r2SCAN+rVV10 predicts that Hg2SnS2Br2 [P21/c] has a formation energy per atom of -0.50 eV atom⁻¹.
r2SCAN+rVV10 gives alpha-Zr2N2S a formation energy per atom of -2.03 eV atom⁻¹.
r2SCAN+rVV10 predicts that ZrTiTe4 [P2/m] has a formation energy per atom of -0.93 eV atom⁻¹.
r²SCAN gives L10 PtHg a formation energy per atom of -0.01 eV atom⁻¹.
r2SCAN+rVV10 gives Ta3Te4 [P6_3/m] a formation energy per atom of -0.33 eV atom⁻¹.
r²SCAN predicts that LaRh3O6 [Cmmm] has a formation energy per atom of -1.57 eV atom⁻¹.
r²SCAN gives Pb5Te [Imm2] a formation energy per atom of 0.01 eV atom⁻¹.
PBEsol predicts that KCaLa(O2)F4 [Cm] has a formation energy per atom of -3.11 eV atom⁻¹.
r²SCAN gives YTcRu [Cmcm] a formation energy per atom of -0.27 eV atom⁻¹.
r2SCAN+rVV10 gives LiBeAl3(NO2)F13 [R3m] a formation energy per atom of -3.08 eV atom⁻¹.
r²SCAN predicts that Bi4Au2O9 [P-42_1c] has a formation energy per atom of -0.94 eV atom⁻¹.
rev-vdW-DF2 gives Bi2Sb2C3H6Te5Cl2 [P1] a formation energy per atom of -0.28 eV atom⁻¹.
PBEsol gives Ti4VC5 [I4/m] a formation energy per atom of -0.83 eV atom⁻¹.
r2SCAN+U gives CuPdPt2O4 [P2/m] a formation energy per atom of -0.66 eV atom⁻¹.
r2SCAN+U predicts that MoO3 [I4/m] has a formation energy per atom of -1.84 eV atom⁻¹. When MoO3 (orthorhombic MoO3 type, Pnma) is measured, the formation enthalpy is -180.3 kcal/mol (298 K).
r2SCAN+rVV10 gives Pt2InBi [P-6m2] a formation energy per atom of -0.44 eV atom⁻¹.
r2SCAN+rVV10 predicts that Hf2Co2SnTe [P-4m2] has a formation energy per atom of -0.59 eV atom⁻¹.
r²SCAN predicts that YZr2B6 [P6/mmm] has a formation energy per atom of -0.90 eV atom⁻¹.
r2SCAN+U gives Nb2Mo3O14 [P2_1/m] a formation energy per atom of -2.30 eV atom⁻¹.
r²SCAN predicts that ReCoSi3 [Pbcn] has a formation energy per atom of -0.32 eV atom⁻¹.
r²SCAN gives LuMgHf2N4 [Imma] a formation energy per atom of -1.84 eV atom⁻¹.
r2SCAN+U predicts that Ho13Cr5Sb6O42 [P1] has a formation energy per atom of -3.06 eV atom⁻¹.
HSE06 gives NaLiZn3Ge3P4S4 [P-4] a formation energy per atom of -0.60 eV atom⁻¹.
r²SCAN gives TiNb3V7Mo [R3m] a formation energy per atom of -0.05 eV atom⁻¹.
r2SCAN+rVV10 gives Hg5SeS4 [P3m1] a formation energy per atom of -0.20 eV atom⁻¹.
r²SCAN gives YS2 (yttrium disulfide) [C2/m] a formation energy per atom of -2.01 eV atom⁻¹.
r2SCAN+rVV10 predicts that CaBi2Te4 [R-3m] has a formation energy per atom of -0.72 eV atom⁻¹.
r²SCAN predicts that Ba2Ti2GeO8 [Cmm2] has a formation energy per atom of -3.00 eV atom⁻¹.
r2SCAN+rVV10 predicts that CsBiO3 [P63/mmc] has a formation energy per atom of -1.19 eV atom⁻¹.
r2SCANh predicts that MgGa6Al5Nb3O24 [Cm] has a formation energy per atom of -2.73 eV atom⁻¹.
r²SCAN gives LuNi7O12 [Im-3] a formation energy per atom of -1.37 eV atom⁻¹.
r2SCAN+U gives Ba2CuUO6 [I4/m] a formation energy per atom of -2.92 eV atom⁻¹.